Computed values

Q: What does r²SCAN give for orthorhombic Y2Fe2GaGe3 (#38)?
A: The density is 6.61 g/cm³, the energy above competing phases is 20 meV/atom, the cohesive energy is 4.56 eV/atom and the states at Fermi level is 0.29 per eV per atom.

Task: estimate the HSE06+D3 result for trigonal CoGa2VTe6 (#156) (remark: the magnetic order is undecided).
Answer: net moment 0.20 μB per atom

Q: What does r²SCAN give for CrWN2 (Amm2)?
A: The theoretical band gap is 0.00 eV.

Q: What does r²SCAN give for orthorhombic CaMnTiN3 (#59)?
A: The density is 4.43 g/cm³, the energy above competing phases is 1 meV/atom and the cohesive energy is 5.35 eV/atom.

Q: What does r²SCAN give for monoclinic HfSi2N4 (#15)?
A: The net moment is 0.00 μB per atom.

Q: What does r²SCAN give for the (111) surface plane of cubic Nb6VGe (#200)?
A: The surface energy is 2.31 J/m².

Task: estimate the r2SCAN+rVV10 result for Ag3RuCl6 (P-31c).
Answer: energy of formation -0.72 eV per atom

Task: estimate the r²SCAN result for Sr2ThSe4 (P21/c).
Answer: density 5.63 g/cm³ and cohesive energy 5.00 eV/atom

Task: estimate the r2SCAN+U+rVV10 result for monoclinic nickel tetrachloroaluminate (NiAl2Cl8) (#15).
Answer: bulk modulus 13 GPa

Q: What does r²SCAN give for cubic CaMn4Fe3O12 (#204)?
A: The energy of formation is -1.99 eV per atom.

Q: What does r2SCAN+rVV10 give for orthorhombic ZnSnSiO5 (#67)?
A: The density is 5.14 g/cm³, the energy above competing phases is 176 meV/atom and the cohesive energy is 5.16 eV/atom.

Task: estimate the r²SCAN result for GeW2O6 (P21/c).
Answer: density 9.42 g/cm³, energy above competing phases 81 meV/atom and cohesive energy 6.09 eV/atom